AlGaNAs in Pmm2, Pmm2 site ordering, fraction of unlike pairs = 44%; PBEsol; formation energy: -0.4 eV per atom
FeCo4Ni4 in I4/mmm; MS1 (remark: doubtful: it includes the strain energy of another functional's geometry); formation energy: 0.0 eV per atom
Al6TeO12 in R-3; LDA (remark: doubtful: it includes the strain energy of another functional's geometry); formation energy: -2.9 eV per atom
Ga7PAs6 in R3m; r2SCAN; formation energy: -0.5 eV per atom
TiGe in Cmmm; HSE06; formation energy: -0.5 eV per atom
La3Pd2O7 in I4/mmm; r2SCAN; formation energy: -2.4 eV per atom
Fe4Ni2GaSn in P-4m2; PBEsol; formation energy: -0.1 eV per atom
Ti4PbSiC2 in P-6m2; r2SCAN; formation energy: -0.8 eV per atom
La3YAu4Sn4 in C2/m; HSE06; formation energy: -0.9 eV per atom
ZnMn2GeO6 in R3; r2SCAN; formation energy: -1.9 eV per atom
Cr5Ni3 in Cmmm; MACE-MPA-0 (machine-learned potential); formation energy: 0.1 eV per atom
TaMoCo6 in P-6m2; PBEsol; formation energy: -0.2 eV per atom
H4SnNCl3 in R3; PBEsol+D3(BJ) (remark: doubtful: it relaxed to a cell whose proportions differ from the given one's by over 8%); formation energy: -1.0 eV per atom
Ag2Cu5 in I4/mmm; HSE06; formation energy: 0.0 eV per atom
Zr4CuIn3 in P4/mmm; SevenNet-0 (machine-learned potential); formation energy: -0.3 eV per atom
Co7Si in Fm-3m; BEEF-vdW; formation energy: -0.1 eV per atom
GaSe in I4/mmm; PBEsol+D3(BJ); formation energy: -0.4 eV per atom; vs measured: GaSe (phase not stated): formation enthalpy = -145 kJ/mol (single crystal, 298.15 K, combustion and synthesis calorimetry)
CPb3 in Pmmn; LDA (remark: doubtful: it includes the strain energy of another functional's geometry); formation energy: 0.9 eV per atom
Ta2Sn3S6Se4 in P3m1; rev-vdW-DF2; formation energy: -0.6 eV per atom
ordered Hf0.2Ti0.8C in R-3m; r2SCAN; formation energy: -1.0 eV per atom
In2Al4N3As3 in Cm; HSE06 (remark: doubtful: it includes the strain energy of another functional's geometry); formation energy: -0.5 eV per atom
Si3GeC4 in Cm, Cm order with 42% unlike pairs; r2SCAN+SOC (remark: doubtful: it includes the strain energy of another functional's geometry); formation energy: -0.2 eV per atom
HgF in Fm-3m; SevenNet-l3i5 (machine-learned potential) (remark: doubtful: it includes the strain energy of another functional's geometry); formation energy: -0.9 eV per atom; vs measured: HgF (I4/mmm): formation enthalpy = -246.2 kJ/mol, or -1.276 eV/atom (298 K)
Fe2Si8As3P5 in P1, P1 site ordering, fraction of unlike pairs = 58%; PET-OMat-S (machine-learned potential); formation energy: -0.2 eV per atom
SrIn6Zn4 in P-6m2; HSE06; formation energy: -0.1 eV per atom
NbSiSe in P4/nmm; LDA (remark: doubtful: it includes the strain energy of another functional's geometry); formation energy: -0.7 eV per atom
Au3PTe2S2 in Pc; PBEsol; formation energy: 0.0 eV per atom
CaMgCu2As2 in P-3m1; optPBE-vdW; formation energy: -0.6 eV per atom
Ag2Sc2Te3Se in Pc; LDA (remark: doubtful: it includes the strain energy of another functional's geometry); formation energy: -0.6 eV per atom
Cs3AlF6 in I4/m; rMS-RPBEl (remark: doubtful: it includes the strain energy of another functional's geometry); formation energy: -3.0 eV per atom
Al6O in R-3m; PBEsol; formation energy: -0.4 eV per atom
RuCo3NiAg3 in P1, P1 order with 43% unlike pairs; LDA (remark: doubtful: it includes the strain energy of another functional's geometry); formation energy: 0.4 eV per atom